[HSE06 hybrid DFT] orthorhombic Y₂Cu₂O₂SeS (Imma): density = 5.854 g/cc, average nearest-neighbor distance = 2.332 Å, cell parameter a = 5.435 Å, b-axis lattice constant = 5.450 Å, c = 17.16 Å, average nearest-neighbor distance around Se (CN = 4) = 2.508 Å
[r2SCAN meta-GGA] rhombohedral Ti₇Ni₆ (R3̄m): cell volume per atom = 13.5 Å3/atom
[HISS] monoclinic La₄GeAsS₂ (P2/m), neutral point defect Vac_S (site 2 of 2), calculated in a cell of 32 atoms: electronic DOS in a window of about ±0.4 eV centered on the Fermi energy = 0.289 states/eV per atom
[r2SCAN+SOC] CaMgLa2 (P4mm): electronic DOS in a window of about ±0.2 eV centered on the Fermi energy = 1.170 states/eV per atom, avg. Fermi velocity v_F = 2.962 10⁵ m/s
[r2SCAN meta-GGA] tetragonal Y₃Au₂Ga (P4/mmm), neutral point defect Ga_Au, 24-atom host supercell, chemical potentials taken from the elemental phases: formation energy = 0.59 eV
[mBEEF] orthorhombic Ta₂W₂MoSi₁₀ (Fmm2): electronic DOS in a window of about ±0.4 eV centered on the Fermi energy = 0.214 states/eV per atom
[DFT (PBEsol)] orthorhombic CdHgTe₂(001) surface (Pnma), 12.1 Å thick: conduction band minimum below the vacuum level = 3.97 eV
[PET-OMAD-S+D3(BJ) (machine-learned potential)] monoclinic In₅AlAs₆ (C2), point defect Sn_Al, 1 out of 4: ΔE_sub = 0.66 eV
[r2SCAN meta-GGA] Nb₇Fe₆ μ phase(101̄1) surface, 8.4 Å thick: electronic DOS in a window of about ±0.2 eV centered on the Fermi energy = 0.941 states/eV per atom, spin polarization around the Fermi energy = -6.81 %, maximum site-projected spin moment = 3.072 μB
[HSE12] monoclinic In₂Sb₂Se₃Te₃ (C2/m), ultrathin sheet, layer count 2: calculated band gap E_g = 1.08 eV
[HSE06 hybrid DFT] trigonal RhPt₂Ga₂ (P3̄m1) (remark: doubtful: it includes the strain energy of another functional's geometry): formation energy per atom = -0.74 eV/atom
[OFR2] orthorhombic Cu₅In (Cmmm): electronic DOS in a window of about ±0.4 eV centered on the Fermi energy = 0.311 states/eV per atom
[HSE06 hybrid DFT] Ti4N2PSb (P-6m2), neutral Sb-on-P antisite, 32-atom cell: electronic DOS in a window of about ±0.4 eV centered on the Fermi energy = 0.363 states/eV per atom
[r2SCAN meta-GGA] HfMoGa6 (P4/mmm), Ti substituting for Hf, 1 in 4: cell parameter a = 3.787 Å, c = 8.708 Å, average distance from the dopant site to its 12 nearest neighbors = 2.806 Å, change in average atomic volume = -1.035 %
[r2SCAN meta-GGA] Ca2RuZn3 (R-3m), neutral H interstitial, 24-atom cell: largest displacement of a host atom = 0.131 Å
[HISS] hexagonal Ag₃ZnIn₃(0001) surface (P6₃/mmc), 11.1 Å thick: calculated band gap E_g = 0.00 eV